transition-state theory on rev-vdW-DF2//r²SCAN+rVV10 gives Hf(NO3)4 adsorbed on a full inhibitor layer of (dimethylamino)trimethylsilane (bound by SiMe3(NMe2) + H* → SiC3H9* + C2H7N; 2.5 per nm²), less one molecule per cell, on a-HfO₂ with an OH site density of 6.7 sites/nm² (1.19 nm² cell, gas at 10 Pa) (remark: not checked against measurements; one patch of a glass that a learned potential made; with estimated vibrations) a log10(equilibrium coverage) of the molecularly adsorbed species at 250 °C, as a fraction of sites and with reactions neglected of -2.2. transition-state theory on r²SCAN+rVV10 gives the reaction Y(MeCp)3 → Y(MeCp)2* + MeCp* (Y(MeCp)3 = tris(methylcyclopentadienyl)yttrium) at a full inhibitor layer of aniline (bound by aniline → C6H6N* + ½ H2; 4.5 per nm²) on bare TiN(100) (1.78 nm² cell, gas at 10 Pa) (remark: not checked against measurements; a surface atom is drawn up, over an unknown barrier; from a constrained structure, not a true saddle; its electronic state is in doubt; with estimated vibrations) a log10 of the prefactor of the reaction from the adsorbed state in s⁻¹ at 250 °C of 12.0 and a common logarithm of the forward reaction rate coefficient (per second, from the adsorbed state) at 250 °C of -37.1. r²SCAN+rVV10 gives the reaction Mo(cht)(CO)3 → C10H7MoO3* + H* (by C-H scission; Mo(cht)(CO)3 = tricarbonyl(cycloheptatriene)molybdenum) at a full inhibitor layer of butanal (bound by butanal → C4H7O* + ½ H2; 4.0 per nm²) on bare W(110) surface (1.48 nm² cell) a reacting C···H separation at the transition state of 1.81 angstrom, a reacting H···W separation at the transition state of 2.15 angstrom and a reacting C···W separation at the transition state of 3.90 angstrom. transition-state theory on rev-vdW-DF2//r²SCAN+rVV10 gives the reaction [C4H9S]* + HfCp(OMe)3 → OMe* + [C4H9S]Hf(C5H5)(OMe)2 (HfCp(OMe)3 = (cyclopentadienyl)trimethoxohafnium) at a full inhibitor layer of butanethiol (bound by BuSH → C4H9S* + ½ H2; 6.1 per nm²), less one molecule per cell, on bare Cu(111) (1.48 nm² cell, gas at 10 Pa) (remark: not checked against measurements; from a constrained structure, not a true saddle; with estimated vibrations) a log₁₀ of the net reaction rate per surface site (s⁻¹) at 150 °C, side reactions ignored of -38.2, a log₁₀ of the net reaction rate per surface site (s⁻¹) at 250 °C, side reactions ignored of -31.7 and a log₁₀ of the net reaction rate per surface site (s⁻¹) at 350 °C, side reactions ignored of -27.2.